formula; case; method; remark; result
CH2CHCCH(ads) → CH2CHCC(ads) + H(ads) on CoAl(110) with mixed Al/Co termination; -; harmonic transition-state theory on rev-vdW-DF2; this method missed its lab check on barriers; "log10 of the rate constant of the forward reaction in s⁻¹ at 200 °C 5.4; log10 of the rate constant of the forward reaction in s⁻¹ at 300 °C 6.9; log10 of the rate constant of the forward reaction in s⁻¹ at 400 °C 8.0; 300 °C reverse rate constant per site at unit coverages, log10(k/s⁻¹) 5.2; reactive sticking coefficient at 300 °C (log10) 0.0"
Zn(C2H5)2F(ads) → Zn(C2H5)2(ads) + F(ads) on the Mo(110) surface; -; harmonic transition-state theory on RPBE//rev-vdW-DF2; "a bond is so stretched that an adsorbate may be little more than its pieces; the path may not begin at the reactant's pose; no saddle was found on the path"; "log10 of the rate constant of the forward reaction in s⁻¹ at 200 °C 13.0; log10 of the rate constant of the forward reaction in s⁻¹ at 300 °C 13.0; log10 of the rate constant of the forward reaction in s⁻¹ at 400 °C 13.1"
the reaction CCHCCHCHCHCO* → CCHCHCHCCHC* + O* on Rh(111); -; harmonic transition-state theory on RPBE//rev-vdW-DF2; -; "log10 of the rate constant of the forward reaction in s⁻¹ at 200 °C -4.1; log10 of the rate constant of the forward reaction in s⁻¹ at 300 °C -1.1; log10 of the rate constant of the forward reaction in s⁻¹ at 400 °C 1.0; 300 °C reverse rate constant per site at unit coverages, log10(k/s⁻¹) -1.5"
reaction Ir(EtCp)(cod)* + O* → Ir(cyclo[C(CHCH3)CHCHCHCH])(cod)* + OH* on Ir(111); cod: 1,5-cyclooctadiene; harmonic transition-state theory on r2SCAN+rVV10//rev-vdW-DF2; the same calculation in rev-vdW-DF2 missed its lab check on barriers; "log10 of the forward rate constant in site⁻¹ s⁻¹ at 200 °C and unit coverages 0.5; log10 of the forward rate constant in site⁻¹ s⁻¹ at 300 °C and unit coverages 2.8; log10 of the forward rate constant in site⁻¹ s⁻¹ at 400 °C and unit coverages 4.5; 300 °C reverse rate constant per site at unit coverages, log10(k/s⁻¹) -22.7"
SiClF(ads) → SiF(ads) + Cl(ads) on CoSi(100) with mixed Co/Si termination; -; harmonic transition-state theory on optB88-vdW//rev-vdW-DF2; "the same calculation in rev-vdW-DF2 missed its lab check on barriers; the saddle has no imaginary mode on a rigid slab"; "log10 of the rate constant of the forward reaction in s⁻¹ at 200 °C 8.8; log10 of the rate constant of the forward reaction in s⁻¹ at 300 °C 9.5; log10 of the rate constant of the forward reaction in s⁻¹ at 400 °C 10.0; 300 °C reverse rate constant per site at unit coverages, log10(k/s⁻¹) 10.9"
the reaction MoOCl3* → MoCl3* + O* on Mo/N-terminated β-Mo2N(001); -; harmonic transition-state theory on optB88-vdW//rev-vdW-DF2; "the same calculation in rev-vdW-DF2 missed its lab check on barriers; it probably has a faster way to split"; "log10 of the rate constant of the forward reaction in s⁻¹ at 200 °C -4.0; log10 of the rate constant of the forward reaction in s⁻¹ at 300 °C -0.8; log10 of the rate constant of the forward reaction in s⁻¹ at 400 °C 1.4; 300 °C reverse rate constant per site at unit coverages, log10(k/s⁻¹) 6.2; reactive sticking coefficient at 300 °C (log10) 0.0"
the reaction MoF* + H* → Mo* + HF* on Mo/Si-terminated tetragonal MoSi2(110); -; harmonic transition-state theory on rev-vdW-DF2; "this method missed its lab check on barriers; the saddle is only one stage's, and another may be higher; DFT didn't follow the whole path"; "log10 of the forward rate constant in site⁻¹ s⁻¹ at 200 °C and unit coverages -7.2; log10 of the forward rate constant in site⁻¹ s⁻¹ at 300 °C and unit coverages -3.6; log10 of the forward rate constant in site⁻¹ s⁻¹ at 400 °C and unit coverages -1.1; 300 °C reverse rate constant per site at unit coverages, log10(k/s⁻¹) 12.2"
the reaction HMe-amd* → Me-amd* + H* on Si-terminated CoSi2(111); HMe-amd: N,N'-dimethylacetamidine, Me-amd: N,N'-dimethylacetamidinate; harmonic transition-state theory on RPBE//rev-vdW-DF2; -; "log10 of the rate constant of the forward reaction in s⁻¹ at 200 °C 1.3; log10 of the rate constant of the forward reaction in s⁻¹ at 300 °C 3.2; log10 of the rate constant of the forward reaction in s⁻¹ at 400 °C 4.5; 300 °C reverse rate constant per site at unit coverages, log10(k/s⁻¹) 2.7; reactive sticking coefficient at 300 °C (log10) -10.8"